1. TcF2Cl2 in Cmmm, no. 65: r²SCAN+rVV10 density of states within about 0.4 eV of the Fermi level 0.839 states/eV per atom
2. Mg5Al9 in R-3m, Pb substituting for Al (site 1 of 3), 1 in 36: SG4 density of states within about 0.4 eV of the Fermi level 0.414 states/eV per atom
3. Ti3VC2 in P63/mmc, neutral V-on-Ti antisite (6-fold site), 48-atom cell: r2SCAN meta-GGA (remark: doubtful: the cells may differ in a second way, such as a distortion that only some of them made, so their differences needn't come from the stated change) density of states within about 0.4 eV of the Fermi level 0.650 states/eV per atom
4. FeMoV2 in P4/mmm, no. 123, v_Mo[0], supercell of 32 atoms: HSE12 (remark: doubtful: the average over energy may be far from the value at the Fermi level itself, and can even change the other way) density of states within about 0.4 eV of the Fermi level 0.317 states/eV per atom
5. AlCoY2 in P4/mmm, no. 123, Zn_Al, 1 in every 8 substituted: r2SCAN meta-GGA density of states within about 0.4 eV of the Fermi level 0.495 states/eV per atom, spin polarisation near the Fermi level 15.42 %, largest spin moment on one atom 1.582 μB
6. GeCr2VSe6 in R3, no. 146: GGA-PBEsol density of states within about 0.4 eV of the Fermi level 0.460 states/eV per atom, spin polarisation near the Fermi level 68.59 %, largest spin moment on one atom 2.801 μB
7. NbHfCN in P3m1, no. 156: HSE06 hybrid DFT density of states within about 0.4 eV of the Fermi level 0.250 states/eV per atom
8. Ti12AgZn3 in P4/mmm, Sn substituting for Zn (site 2 of 2), 1 in 6: r²SCAN+SOC density of states within about 0.4 eV of the Fermi level 1.204 states/eV per atom
9. Pt5Rh3 in I4/mmm, no. 139, V_Rh[0] (next to 10 Pt and 2 Rh), supercell of 32 atoms: r2SCAN meta-GGA density of states within about 0.4 eV of the Fermi level 1.518 states/eV per atom
10. Al3Rh in P42/mnm, no. 136, V_Al[0] (8-fold site), supercell of 32 atoms: MS0 density of states within about 0.4 eV of the Fermi level 0.280 states/eV per atom
11. Al3Pd in Pnma, no. 62, Ge_Al (9-fold site), 1 in every 24 substituted: r2SCAN meta-GGA density of states within about 0.4 eV of the Fermi level 0.244 states/eV per atom
12. AlRu2LaO6 in Pmn21, no. 31: WC density of states within about 0.4 eV of the Fermi level 0.609 states/eV per atom
13. Ga3AuCa4 in Pmm2, no. 25: GGA-PBEsol density of states within about 0.4 eV of the Fermi level 0.656 states/eV per atom
14. Ge4P5N3 in R3: TASK density of states within about 0.4 eV of the Fermi level 0.126 states/eV per atom
15. CoPt3 in Pm-3m, Cu substituting for Co, 1 in 8: GGA-PBEsol density of states within about 0.4 eV of the Fermi level 1.246 states/eV per atom, spin polarisation near the Fermi level -41.12 %, net spin moment of the cell 19.24 μB, largest spin moment on one atom 1.979 μB
16. Ag5Pt in Pm, no. 6: r²SCAN-L density of states within about 0.4 eV of the Fermi level 0.302 states/eV per atom
17. Zr3Hf4C2N5 in P1, no. 1: HSE06 hybrid DFT density of states within about 0.4 eV of the Fermi level 0.233 states/eV per atom
18. Mg3Zn8Al in R3m: GGA-PBEsol density of states within about 0.4 eV of the Fermi level 0.299 states/eV per atom
19. Ni4Pt2FeMn in C2/m, no. 12, Zn_Fe, 1 in every 4 substituted: r2SCAN meta-GGA density of states within about 0.4 eV of the Fermi level 0.820 states/eV per atom, spin polarisation near the Fermi level -54.72 %, net spin moment of the cell 38.63 μB, largest spin moment on one atom 3.719 μB
20. Cu4La2MgSi3 in C222, no. 21, Zn_Si (5-fold site), 1 in every 9 substituted: DFT-LDA density of states within about 0.4 eV of the Fermi level 0.475 states/eV per atom
21. ZnAu2Pt in P4mm, no. 99, Al_Zn, 1 in every 8 substituted: GGA-PBEsol density of states within about 0.4 eV of the Fermi level 0.309 states/eV per atom
22. ZnCu6O8 in Fm-3m, no. 225, Mg_Zn, 1 in every 4 substituted: N12 density of states within about 0.4 eV of the Fermi level 0.472 states/eV per atom
23. SrGe2P2 in R-3m, no. 166, Si_P, 1 in every 14 substituted: optB88-vdW density of states within about 0.4 eV of the Fermi level 0.112 states/eV per atom
24. ZnCoIr in I4mm, no. 107, Cu_Co, 1 in every 9 substituted: r2SCAN meta-GGA density of states within about 0.4 eV of the Fermi level 0.738 states/eV per atom, spin polarisation near the Fermi level -25.10 %, net spin moment of the cell 19.16 μB, largest spin moment on one atom 1.820 μB